crystal, space group, case, functional, remark, E_surf [J/m^2]
cubic perovskite SrTaO₃, "Pm-3m, cubic", (211) surface, r2SCAN+rVV10, -, 1.46
BeZnGe₂As₄, "Pc, monoclinic", (110) surface, r²SCAN, may be polar, 0.73
Li₂ZnF₄, "Fd-3m, cubic", (110) surface, r²SCAN, -, 0.66
ZnAl₂GeAs₄, "P-42m, tetragonal", (001) surface, r²SCAN, -, 0.92